Calculated properties

compound; system; functional; remark; (-1/-2) charge transition level above the VBM of amorphous Si3N4 [eV]
a Si dangling bond (backed by two N and one O) with As in place of the Si near the interface of SiO2 on Si3N4; 0.7 Å into the amorphous Si3N4 from interface 2; r²SCAN; "one site in one model; the glass itself may hold the carrier; the same calculation in HSE06 missed its lab check"; 2.93